Calculated properties

| formula | symmetry | theory | pressure coefficient of the mean refractive index [10⁻³ per GPa] | max. stress optical coefficient (SOC) [per TPa] | maximum acousto-optical figure of merit n⁶p²/(ρv³) for longitudinal sound waves [10⁻¹⁵ s³/kg] | largest Brillouin scattering figure of merit n⁷p²/ρv [10⁻⁹ m² s/kg] |
|---|---|---|---|---|---|---|
| Rb3SrIO6 | R-3c | r2SCAN | 10.36 | 1.48 | 3.98 | 86.3 |